compound & space group & functional & cell volume per atom [Å3/atom] \\
\hline
ordered Sc$_{0.25}$Ga$_{0.25}$Al$_{0.5}$N & No. 8 & r2SCAN meta-GGA & 11.7 \\